Relaxed structures from a DFT study of these cases:
- a Si vacancy with 3 N in place of 3 C beside it near the interface of SiO2 on the polar faces of 4H-SiC
- a Si vacancy near the interface of SiO2 on the polar faces of 4H-SiC

They can include metastable forms and reference structures, such as a clean host or a free molecule. Learned potentials proposed many of the starting structures, and made any amorphous part.

A periodic cell (C88H8N3O63Si119, charge -3), relaxed in r2SCAN:
281
Lattice="11.0972 0 0 -0.4268 11.089 0 -0.8096 0.6209 25.9901" pbc="T T T"
C 4.062 4.644 0.498
C 4.938 1.642 0.644
C 3.174 7.643 0.635
C 7.965 1.061 0.747
C 0.981 5.309 0.743
C 6.166 6.871 0.703
C 8.281 9.04 0.705
C 10.855 0.119 0.763
C 1.898 2.395 0.759
C 10.015 3.069 0.778
C 7.03 3.905 0.785
C 9.185 6.077 0.821
C 0.188 8.3 0.813
C 5.309 9.824 0.792
C 2.319 10.577 0.769
Si 3.637 2.908 1.243
Si 2.772 5.864 1.19
Si 5.729 5.14 1.315
Si 7.04 10.33 1.298
Si 1.455 0.682 1.395
Si 6.589 2.191 1.363
Si 0.61 3.576 1.397
Si 8.738 4.327 1.39
Si -0.223 6.596 1.449
Si 7.855 7.335 1.365
Si 4.885 8.09 1.355
Si 1.899 8.832 1.356
Si 9.984 9.512 1.39
Si 4.039 11.055 1.373
Si 9.651 1.376 1.505
C 2.758 5.843 3.138
C 6.59 2.152 3.24
C 3.618 2.898 3.175
C 5.727 5.116 3.211
C 7.875 7.319 3.248
C 4.878 8.077 3.232
C 1.911 8.803 3.243
C 7.035 10.303 3.208
C 1.473 0.664 3.272
C 9.598 1.393 3.337
C 0.619 3.612 3.267
C 8.737 4.355 3.264
C -0.223 6.578 3.295
C 10.001 9.527 3.271
C 4.039 11.038 3.251
Si 5.311 3.384 3.844
Si 2.335 4.125 3.832
Si 4.449 6.347 3.833
Si 6.178 0.423 3.87
Si 3.185 1.172 3.87
Si 0.209 1.893 3.907
Si 8.294 2.624 3.898
Si 10.45 4.842 3.895
Si 7.438 5.589 3.865
Si 1.499 7.063 3.861
Si 9.582 7.804 3.895
Si 6.584 8.57 3.853
Si 3.613 9.305 3.886
Si 0.625 10.023 3.891
Si 8.719 10.757 3.903
C 2.344 4.105 5.744
C 6.167 0.398 5.764
C 3.185 1.148 5.775
C 0.2 1.876 5.795
C 8.295 2.616 5.779
C 5.31 3.362 5.753
C 10.44 4.831 5.775
C 7.441 5.577 5.756
C 4.453 6.329 5.754
C 1.49 7.055 5.756
C 9.579 7.788 5.781
C 6.582 8.54 5.766
C 3.61 9.278 5.788
C 0.619 10.007 5.787
C 8.72 10.735 5.788
Si 1.482 0.65 6.41
Si 9.577 1.379 6.39
Si 6.586 2.121 6.388
Si 3.612 2.874 6.394
Si 0.64 3.611 6.384
Si 8.726 4.345 6.382
Si 5.731 5.094 6.374
Si 2.758 5.828 6.394
Si -0.217 6.561 6.38
Si 7.86 7.308 6.38
Si 4.883 8.049 6.433
Si 1.907 8.778 6.405
Si 10.006 9.514 6.407
Si 7.008 10.262 6.41
Si 4.039 11.005 6.408
C 1.482 0.662 8.304
C 9.58 1.386 8.266
C 6.585 2.119 8.274
C 3.617 2.886 8.298
C 0.646 3.618 8.264
C 8.734 4.351 8.264
C 5.732 5.108 8.258
C 2.761 5.838 8.293
C -0.211 6.575 8.258
C 7.862 7.322 8.257
C 1.907 8.788 8.296
C 10.005 9.529 8.295
C 7.011 10.272 8.303
C 4.04 11.016 8.307
C 4.888 8.057 8.388
Si 9.167 6.107 8.847
Si 7.88 0.911 8.929
Si 1.914 2.396 8.929
Si 10.043 3.1 8.86
Si 6.997 3.85 8.854
Si 4.04 4.615 8.92
Si 1.053 5.337 8.919
Si 6.186 6.805 8.95
Si 0.193 8.297 8.915
Si 8.286 9.038 8.91
Si 2.339 10.513 8.918
Si -0.662 11.259 8.914
Si 4.885 1.653 8.955
Si 3.16 7.553 8.974
Si 5.316 9.806 8.987
C 10.059 3.092 10.722
C 6.995 3.835 10.706
C 9.178 6.117 10.697
N 6.354 6.648 10.697
N 2.936 7.498 10.725
N 5.37 10.04 10.741
C 7.901 0.92 10.841
C 1.924 2.405 10.836
C 4.058 4.673 10.822
C 1.054 5.324 10.829
C 0.17 8.303 10.803
C 8.235 9.028 10.801
C 2.372 10.485 10.804
C -0.658 11.262 10.805
C 4.878 1.674 10.88
Si 8.741 4.352 11.117
Si 1.497 0.656 11.409
Si 5.805 5.122 11.384
Si 2.759 5.891 11.435
Si -0.252 6.554 11.405
Si 7.85 7.271 11.388
Si 1.906 8.759 11.406
Si 9.982 9.532 11.397
Si 6.975 10.282 11.438
Si 9.602 1.425 11.459
Si 6.618 2.16 11.454
Si 3.616 2.935 11.498
Si 0.609 3.613 11.463
Si 4.066 10.989 11.465
C 8.747 4.335 12.844
C 1.489 0.667 13.266
C 5.824 5.104 13.269
C 2.788 5.881 13.334
C -0.281 6.53 13.309
C 7.882 7.268 13.289
C 1.896 8.78 13.281
C 10.009 9.555 13.263
C 7.007 10.278 13.33
C 9.597 1.452 13.438
C 6.629 2.177 13.385
C 0.576 3.622 13.42
C 4.037 10.977 13.383
C 3.59 2.931 13.461
C 4.923 8.074 13.67
Si 7.638 5.443 13.81
Si 9.587 7.808 13.837
Si 3.183 1.142 13.942
Si 8.362 2.873 13.895
Si 5.36 3.422 13.942
Si 10.205 4.793 13.864
Si 4.567 6.361 13.935
Si 1.429 7.072 13.895
Si 0.626 10.026 13.867
Si 8.723 10.777 13.919
Si 6.17 0.428 13.96
Si 0.239 1.869 13.99
Si 2.263 4.215 14.021
Si 6.607 8.518 14.001
Si 3.592 9.188 14.057
C 8.727 4.402 15.165
H 1.279 7.132 15.346
O 9.581 7.954 15.476
O 0.651 10.205 15.521
O 6.056 0.456 15.587
O 2.974 1.015 15.582
O 5.528 3.556 15.593
O 4.707 6.037 15.577
O 7.055 8.583 15.639
O 8.768 10.543 15.562
O 0.448 1.653 15.663
O 2.019 4.486 15.653
O 3.178 9.042 15.705
Si 8.542 9.027 16.127
Si 1.55 0.524 16.201
H 8.708 4.444 16.252
Si 5.168 4.827 16.522
Si 6.21 0.785 17.137
H 10.392 1.724 17.058
Si 2.422 5.116 17.093
O 2.471 6.73 17.133
Si 3.048 8.257 17.111
O 7.439 1.818 17.329
O 3.874 4.484 17.447
O 4.879 1.504 17.746
O 6.265 5.21 17.653
O 8.829 8.985 17.704
O 4.536 8.215 17.751
O 1.254 11.469 17.81
O 10.017 1.545 17.935
O 6.069 10.456 17.885
O 2.058 9.04 18.146
O 1.499 4.569 18.317
Si 8.613 2.166 18.381
O 8.738 3.787 18.538
Si 5.575 9.088 18.603
O 8.952 6.5 18.705
Si 8.408 8.019 18.919
Si 1.476 10.313 18.95
O 6.793 8.097 18.994
Si 4.539 2.221 19.161
Si 5.868 5.033 19.247
O 2.971 2.583 19.319
O 5.457 3.491 19.488
Si 8.696 5.098 19.489
Si 1.868 3.709 19.653
H 4.831 5.958 19.695
O 0.052 10.06 19.666
O 8.176 1.459 19.773
O 4.853 9.536 19.97
O 7.215 5.248 20.127
O 0.502 3.02 20.194
O 2.507 10.663 20.178
O 4.973 1.144 20.276
O 9.038 8.611 20.275
O 9.785 4.897 20.661
Si 4.065 10.748 20.669
Si 10.084 9.71 20.829
O 2.421 4.665 20.871
Si 8.659 1.182 21.286
Si -0.53 3.627 21.304
O 9.243 11.001 21.327
O 9.509 2.497 21.727
O 1.051 6.711 21.756
O -0.23 9.033 22.073
O 7.332 0.951 22.198
Si 1.655 5.262 22.182
O 4.535 10.656 22.215
O 0.411 4.231 22.495
Si 0.203 7.651 22.773
Si 5.615 11.531 23.076
O 9.973 6.813 23.21
O 2.542 5.513 23.503
O 5.191 1.573 23.811
O 1.164 7.936 24.041
O 8.864 4.473 24.083
O 4.124 3.713 24.212
O 9.75 2.037 24.315
O 5.076 6.013 24.298
O 3.942 8.21 24.275
O 6.673 8.267 24.272
O 2.385 10.14 24.331
O 8.706 10.39 24.322
O 6.168 10.67 24.304
O 0 11.254 24.334
O 2.611 1.605 24.364
Si 9.6 5.892 24.489
Si 3.686 5.185 24.625
Si 4.068 2.219 24.765
Si 5.322 7.529 24.838
Si 2.45 8.589 24.791
Si 7.319 9.684 24.852
Si 1.498 11.339 24.925
Si 9.632 11.636 24.903
Si 8.793 3.141 25.055
O 7.429 2.178 25.319
O -0.08 5.695 25.289
O 8.55 6.78 25.354
H 1.007 3.029 25.654
H 6.254 4.511 25.681
H -0.641 8.874 25.708
H 4.466 10.459 25.691

A periodic cell (C88H8N3O63Si119, charge -2, net moment 1 μB), relaxed in r2SCAN:
281
Lattice="11.0972 0 0 -0.4268 11.089 0 -0.8096 0.6209 25.9901" pbc="T T T"
C 4.06 4.637 0.505
C 3.171 7.633 0.636
C 7.963 1.051 0.746
C 4.935 1.635 0.651
C 0.976 5.303 0.74
C 6.161 6.865 0.707
C 8.278 9.033 0.706
C 10.852 0.113 0.765
C 1.892 2.387 0.761
C 10.012 3.061 0.782
C 7.029 3.897 0.787
C 9.184 6.071 0.822
C 0.185 8.293 0.813
C 5.306 9.818 0.792
C 2.317 10.567 0.77
Si 3.631 2.901 1.242
Si 2.763 5.857 1.188
Si 5.731 5.134 1.311
Si 7.036 10.323 1.291
Si 1.454 0.672 1.393
Si 6.592 2.181 1.361
Si 0.607 3.573 1.394
Si 8.737 4.32 1.393
Si -0.224 6.589 1.447
Si 7.853 7.328 1.364
Si 4.881 8.085 1.351
Si 1.897 8.824 1.356
Si 9.983 9.505 1.388
Si 4.036 11.046 1.373
Si 9.645 1.37 1.504
C 2.756 5.842 3.138
C 6.591 2.151 3.241
C 3.619 2.897 3.173
C 5.727 5.114 3.209
C 7.874 7.319 3.247
C 4.878 8.074 3.231
C 1.91 8.803 3.244
C 7.034 10.304 3.206
C 1.472 0.664 3.271
C 9.598 1.389 3.337
C 0.619 3.61 3.267
C 8.737 4.354 3.266
C -0.222 6.574 3.295
C 10.001 9.524 3.269
C 4.038 11.035 3.252
Si 5.311 3.385 3.847
Si 2.337 4.125 3.83
Si 4.45 6.346 3.837
Si 6.177 0.426 3.87
Si 3.185 1.173 3.868
Si 0.209 1.893 3.912
Si 8.296 2.626 3.898
Si 10.449 4.842 3.896
Si 7.439 5.59 3.865
Si 1.498 7.066 3.86
Si 9.582 7.803 3.896
Si 6.585 8.57 3.853
Si 3.612 9.304 3.886
Si 0.624 10.024 3.89
Si 8.721 10.754 3.905
C 2.346 4.118 5.742
C 6.171 0.409 5.763
C 3.188 1.163 5.772
C 0.203 1.888 5.795
C 8.299 2.626 5.778
C 5.314 3.374 5.752
C 10.444 4.842 5.775
C 7.444 5.588 5.755
C 4.457 6.342 5.753
C 1.494 7.066 5.755
C 9.583 7.799 5.78
C 6.585 8.553 5.763
C 3.613 9.291 5.788
C 0.622 10.019 5.785
C 8.723 10.746 5.788
Si 1.484 0.661 6.41
Si 9.581 1.388 6.392
Si 6.588 2.131 6.388
Si 3.615 2.886 6.395
Si 0.642 3.62 6.385
Si 8.729 4.354 6.383
Si 5.733 5.105 6.375
Si 2.762 5.839 6.395
Si -0.215 6.57 6.38
Si 7.864 7.318 6.38
Si 4.886 8.059 6.434
Si 1.908 8.789 6.405
Si 10.009 9.524 6.409
Si 7.013 10.271 6.411
Si 4.042 11.018 6.408
C 1.484 0.666 8.301
C 9.581 1.388 8.264
C 6.586 2.123 8.27
C 3.618 2.888 8.295
C 0.648 3.623 8.263
C 8.736 4.354 8.26
C 5.733 5.111 8.256
C 2.761 5.842 8.29
C -0.21 6.578 8.255
C 7.862 7.326 8.253
C 1.907 8.792 8.292
C 10.007 9.531 8.293
C 7.011 10.276 8.3
C 4.041 11.019 8.303
C 4.889 8.06 8.385
Si 9.168 6.111 8.846
Si 7.88 0.914 8.931
Si 1.915 2.399 8.931
Si 10.044 3.102 8.86
Si 6.998 3.852 8.854
Si 4.04 4.617 8.921
Si 1.055 5.34 8.923
Si 6.188 6.807 8.95
Si 0.194 8.298 8.916
Si 8.286 9.04 8.911
Si 2.34 10.515 8.918
Si -0.661 11.262 8.915
Si 4.887 1.656 8.955
Si 3.16 7.556 8.975
Si 5.317 9.81 8.99
C 10.06 3.09 10.719
C 6.993 3.834 10.702
C 9.178 6.118 10.692
N 6.355 6.647 10.693
N 2.935 7.498 10.721
N 5.369 10.041 10.739
C 7.901 0.918 10.838
C 1.923 2.405 10.834
C 4.057 4.672 10.82
C 1.054 5.324 10.828
C 0.17 8.301 10.802
C 8.234 9.027 10.799
C 2.372 10.484 10.801
C -0.659 11.263 10.804
C 4.877 1.675 10.878
Si 8.741 4.351 11.113
Si 1.498 0.655 11.41
Si 5.805 5.123 11.384
Si 2.76 5.892 11.438
Si -0.251 6.553 11.406
Si 7.849 7.271 11.389
Si 1.906 8.759 11.408
Si 9.982 9.532 11.399
Si 6.974 10.281 11.44
Si 9.6 1.424 11.46
Si 6.619 2.159 11.455
Si 3.615 2.935 11.501
Si 0.61 3.614 11.463
Si 4.066 10.989 11.468
C 8.748 4.338 12.838
C 1.489 0.67 13.264
C 5.826 5.107 13.266
C 2.79 5.884 13.332
C -0.281 6.532 13.307
C 7.883 7.269 13.286
C 1.896 8.783 13.278
C 10.009 9.556 13.261
C 7.008 10.28 13.328
C 9.597 1.453 13.436
C 6.63 2.179 13.382
C 0.576 3.624 13.417
C 4.037 10.979 13.381
C 3.591 2.934 13.458
C 4.924 8.077 13.663
Si 7.64 5.444 13.805
Si 9.588 7.81 13.839
Si 3.183 1.144 13.943
Si 8.363 2.878 13.888
Si 5.361 3.425 13.945
Si 10.204 4.794 13.86
Si 4.568 6.364 13.935
Si 1.431 7.075 13.896
Si 0.626 10.029 13.868
Si 8.723 10.778 13.92
Si 6.17 0.429 13.962
Si 0.239 1.871 13.994
Si 2.263 4.219 14.023
Si 6.607 8.52 14.002
Si 3.593 9.189 14.059
C 8.727 4.405 15.159
H 1.28 7.136 15.346
O 9.581 7.956 15.475
O 0.652 10.208 15.519
O 6.056 0.459 15.586
O 2.974 1.017 15.58
O 5.533 3.56 15.591
O 2.012 4.492 15.65
O 4.712 6.039 15.573
O 7.056 8.583 15.635
O 8.768 10.544 15.56
O 0.449 1.656 15.662
O 3.177 9.041 15.702
Si 8.541 9.028 16.13
Si 1.55 0.526 16.204
H 8.708 4.446 16.246
Si 5.168 4.829 16.523
Si 6.213 0.784 17.139
H 10.395 1.728 17.068
Si 2.42 5.117 17.094
O 2.471 6.731 17.128
Si 3.049 8.258 17.112
O 7.443 1.817 17.325
O 3.872 4.482 17.439
O 4.881 1.5 17.748
O 6.265 5.214 17.653
O 4.537 8.218 17.749
O 8.829 8.985 17.704
O 1.253 11.471 17.811
O 10.018 1.543 17.942
O 6.074 10.453 17.881
O 2.058 9.043 18.143
O 1.499 4.569 18.319
Si 8.612 2.167 18.382
O 8.738 3.787 18.536
Si 5.578 9.088 18.602
O 8.955 6.5 18.704
Si 8.408 8.017 18.92
O 6.794 8.094 18.993
Si 1.476 10.313 18.951
Si 4.541 2.222 19.162
Si 5.869 5.035 19.249
O 2.972 2.583 19.318
O 5.459 3.492 19.484
Si 8.697 5.098 19.488
Si 1.869 3.707 19.652
H 4.831 5.959 19.695
O 0.053 10.058 19.669
O 8.171 1.461 19.775
O 4.856 9.54 19.969
O 7.216 5.249 20.127
O 0.504 3.018 20.197
O 2.507 10.664 20.178
O 4.973 1.147 20.282
O 9.037 8.61 20.276
O 9.785 4.895 20.661
Si 4.065 10.75 20.666
Si 10.082 9.71 20.828
O 2.421 4.662 20.875
Si 8.66 1.182 21.285
Si -0.531 3.624 21.302
O 9.243 11.001 21.331
O 9.508 2.496 21.733
O 1.051 6.71 21.76
O -0.236 9.033 22.078
O 7.335 0.949 22.206
Si 1.651 5.258 22.181
O 4.531 10.655 22.216
O 0.406 4.231 22.498
Si 0.197 7.649 22.77
Si 5.616 11.525 23.072
O 9.969 6.808 23.213
O 2.537 5.51 23.508
O 5.197 1.565 23.823
O 1.152 7.931 24.048
O 8.85 4.467 24.093
O 4.119 3.705 24.224
O 9.756 2.033 24.321
O 5.076 6.001 24.308
O 3.937 8.195 24.278
O 6.673 8.256 24.281
O 2.387 10.13 24.339
O 8.706 10.382 24.33
O 6.165 10.661 24.305
O -0.001 11.244 24.339
O 2.612 1.596 24.372
Si 9.596 5.885 24.486
Si 3.681 5.179 24.621
Si 4.069 2.21 24.765
Si 5.32 7.52 24.836
Si 2.445 8.576 24.786
Si 7.316 9.678 24.849
Si 1.497 11.329 24.923
Si 9.631 11.63 24.901
Si 8.794 3.132 25.054
O 7.435 2.161 25.325
O -0.085 5.681 25.291
O 8.549 6.772 25.359
H 1.002 3.019 25.657
H 6.251 4.504 25.682
H -0.642 8.869 25.708
H 4.463 10.452 25.69

A periodic cell (C88H8N3O63Si119, charge -1), relaxed in r2SCAN:
281
Lattice="11.0972 0 0 -0.4268 11.089 0 -0.8096 0.6209 25.9901" pbc="T T T"
C 4.06 4.633 0.511
C 3.17 7.623 0.635
C 7.96 1.039 0.743
C 4.932 1.63 0.654
C 0.972 5.299 0.735
C 6.156 6.861 0.708
C 8.274 9.026 0.706
C 10.851 0.109 0.768
C 1.886 2.379 0.764
C 10.013 3.049 0.789
C 7.031 3.888 0.784
C 9.183 6.066 0.82
C 0.184 8.287 0.81
C 5.304 9.813 0.79
C 2.318 10.558 0.765
Si 3.626 2.895 1.242
Si 2.755 5.851 1.182
Si 5.736 5.128 1.305
Si 4.877 8.083 1.344
Si 7.033 10.318 1.282
Si 1.459 0.659 1.387
Si 6.596 2.173 1.356
Si 0.606 3.576 1.39
Si 8.737 4.316 1.397
Si -0.225 6.583 1.443
Si 7.852 7.32 1.361
Si 1.897 8.816 1.355
Si 9.983 9.497 1.384
Si 4.034 11.039 1.373
Si 9.633 1.362 1.501
C 2.754 5.842 3.135
C 6.595 2.148 3.24
C 3.621 2.895 3.168
C 5.727 5.111 3.204
C 7.874 7.318 3.243
C 4.878 8.069 3.227
C 1.908 8.803 3.242
C 7.033 10.307 3.201
C 1.47 0.665 3.265
C 9.602 1.385 3.333
C 0.62 3.606 3.266
C 8.736 4.354 3.266
C -0.221 6.57 3.293
C 10 9.518 3.264
C 4.035 11.031 3.251
Si 2.342 4.123 3.831
Si 4.451 6.343 3.845
Si 6.172 0.427 3.873
Si 3.186 1.175 3.868
Si 0.211 1.892 3.928
Si 8.299 2.63 3.898
Si 5.311 3.385 3.853
Si 10.446 4.841 3.9
Si 7.439 5.592 3.865
Si 1.497 7.069 3.863
Si 9.581 7.802 3.899
Si 6.588 8.567 3.858
Si 3.611 9.301 3.887
Si 0.62 10.023 3.891
Si 8.726 10.748 3.909
C 2.346 4.125 5.738
C 6.172 0.415 5.76
C 3.188 1.17 5.767
C 0.203 1.894 5.798
C 8.299 2.629 5.774
C 5.316 3.38 5.75
C 10.445 4.847 5.773
C 7.445 5.593 5.751
C 4.458 6.348 5.752
C 1.494 7.071 5.753
C 9.584 7.804 5.777
C 6.585 8.561 5.76
C 3.614 9.297 5.785
C 0.623 10.026 5.781
C 8.723 10.751 5.785
Si 1.484 0.666 6.415
Si 9.581 1.393 6.397
Si 6.589 2.136 6.391
Si 3.616 2.892 6.398
Si 0.642 3.626 6.391
Si 8.73 4.359 6.385
Si 5.734 5.111 6.379
Si 2.764 5.844 6.399
Si -0.215 6.575 6.384
Si 7.865 7.323 6.382
Si 4.886 8.065 6.438
Si 1.908 8.794 6.407
Si 10.01 9.528 6.412
Si 7.014 10.276 6.415
Si 4.042 11.024 6.41
C 7.862 7.329 8.249
C 1.484 0.668 8.298
C 9.581 1.39 8.262
C 6.587 2.125 8.267
C 3.619 2.891 8.29
C 0.648 3.626 8.261
C 8.736 4.357 8.255
C 5.733 5.113 8.253
C 2.761 5.845 8.287
C -0.209 6.58 8.252
C 1.907 8.795 8.288
C 10.007 9.533 8.289
C 7.011 10.28 8.298
C 4.041 11.021 8.298
C 4.889 8.063 8.382
Si 9.168 6.113 8.847
Si 7.881 0.917 8.936
Si 1.916 2.402 8.934
Si 10.044 3.105 8.863
Si 6.998 3.855 8.856
Si 4.04 4.62 8.922
Si 1.055 5.343 8.928
Si 0.194 8.3 8.919
Si 8.287 9.043 8.912
Si 2.341 10.517 8.921
Si -0.661 11.264 8.918
Si 4.887 1.658 8.957
Si 6.189 6.809 8.952
Si 3.159 7.559 8.977
Si 5.317 9.813 8.992
C 10.06 3.092 10.717
C 6.993 3.836 10.7
C 9.178 6.12 10.689
N 6.355 6.648 10.689
N 2.934 7.499 10.717
N 5.369 10.044 10.735
C 7.901 0.92 10.837
C 1.923 2.407 10.832
C 4.057 4.674 10.817
C 1.054 5.326 10.827
C 0.17 8.303 10.799
C 8.234 9.029 10.797
C 2.372 10.485 10.798
C -0.659 11.265 10.801
C 4.877 1.677 10.875
Si 8.74 4.353 11.115
Si 1.498 0.656 11.412
Si 5.804 5.125 11.386
Si 2.76 5.894 11.441
Si -0.252 6.555 11.409
Si 7.849 7.273 11.392
Si 1.907 8.761 11.41
Si 9.983 9.534 11.401
Si 6.974 10.282 11.443
Si 9.599 1.426 11.463
Si 6.619 2.161 11.458
Si 3.615 2.937 11.504
Si 0.61 3.617 11.466
Si 4.066 10.99 11.471
C 8.748 4.34 12.837
C 1.489 0.673 13.262
C 5.826 5.109 13.264
C 2.79 5.887 13.331
C -0.281 6.535 13.306
C 7.883 7.272 13.284
C 1.896 8.785 13.277
C 10.009 9.559 13.259
C 7.008 10.283 13.326
C 9.597 1.456 13.434
C 6.63 2.181 13.381
C 0.576 3.627 13.415
C 4.037 10.982 13.38
C 3.591 2.937 13.456
C 4.924 8.08 13.658
Si 7.64 5.447 13.805
Si 9.587 7.813 13.84
Si 3.183 1.146 13.944
Si 8.362 2.881 13.888
Si 5.361 3.427 13.946
Si 10.204 4.796 13.861
Si 4.57 6.367 13.937
Si 1.431 7.078 13.897
Si 0.626 10.031 13.869
Si 8.723 10.78 13.921
Si 6.17 0.431 13.963
Si 0.24 1.873 13.996
Si 2.263 4.221 14.025
Si 6.607 8.522 14.003
Si 3.594 9.19 14.061
C 8.727 4.408 15.158
H 1.279 7.139 15.346
O 9.581 7.959 15.474
O 0.652 10.212 15.517
O 6.056 0.462 15.585
O 2.974 1.02 15.579
O 5.534 3.563 15.589
O 2.01 4.494 15.649
O 4.715 6.041 15.572
O 7.057 8.586 15.633
O 8.768 10.547 15.559
O 0.45 1.658 15.66
O 3.178 9.04 15.7
Si 8.542 9.031 16.131
Si 1.551 0.529 16.205
H 8.707 4.448 16.244
Si 5.169 4.832 16.525
Si 6.215 0.784 17.14
H 10.4 1.733 17.077
Si 2.419 5.118 17.095
O 2.47 6.732 17.125
Si 3.047 8.259 17.113
O 7.447 1.816 17.323
O 3.871 4.483 17.437
O 6.265 5.215 17.654
O 8.831 8.988 17.704
O 4.885 1.502 17.751
O 4.534 8.22 17.752
O 1.252 11.474 17.811
O 10.021 1.543 17.948
O 6.075 10.452 17.879
O 2.054 9.044 18.14
O 1.5 4.569 18.321
Si 8.614 2.169 18.38
O 8.739 3.789 18.534
Si 5.579 9.087 18.602
O 8.959 6.502 18.703
Si 8.408 8.017 18.918
Si 1.476 10.315 18.949
O 6.795 8.092 18.99
Si 4.545 2.224 19.164
Si 5.871 5.038 19.25
O 2.975 2.581 19.322
O 5.46 3.496 19.489
Si 8.697 5.1 19.485
Si 1.871 3.704 19.651
H 4.832 5.962 19.697
O 0.055 10.062 19.674
O 8.171 1.465 19.776
O 4.866 9.541 19.974
O 7.219 5.252 20.128
O 0.507 3.015 20.201
O 2.51 10.663 20.176
O 4.977 1.149 20.287
O 9.036 8.611 20.277
O 9.785 4.895 20.662
Si 4.067 10.751 20.66
Si 10.08 9.712 20.825
O 2.421 4.66 20.878
Si 8.662 1.184 21.281
Si -0.532 3.624 21.298
O 9.242 11.002 21.338
O 9.509 2.496 21.741
O 1.053 6.713 21.763
O -0.243 9.035 22.083
O 7.341 0.949 22.213
Si 1.647 5.256 22.176
O 4.526 10.658 22.218
O 0.4 4.235 22.503
Si 0.19 7.649 22.763
Si 5.618 11.521 23.063
O 9.965 6.803 23.212
O 2.532 5.51 23.512
O 5.209 1.56 23.837
O 8.835 4.463 24.108
O 1.139 7.927 24.055
O 4.111 3.699 24.234
O 9.766 2.032 24.326
O 5.079 5.99 24.319
O 3.934 8.18 24.278
O 6.675 8.246 24.289
O 2.392 10.119 24.345
O 8.709 10.375 24.342
O 6.163 10.654 24.303
O 0 11.235 24.341
O 2.615 1.587 24.378
Si 9.593 5.88 24.48
Si 3.676 5.176 24.614
Si 4.073 2.202 24.76
Si 5.319 7.512 24.831
Si 2.44 8.563 24.776
Si 7.313 9.672 24.843
Si 1.499 11.319 24.914
Si 9.633 11.625 24.895
Si 8.799 3.123 25.053
O 7.444 2.142 25.331
O -0.09 5.668 25.293
O 8.55 6.766 25.361
H 0.995 3.011 25.659
H 6.251 4.497 25.68
H -0.642 8.862 25.704
H 4.463 10.445 25.687
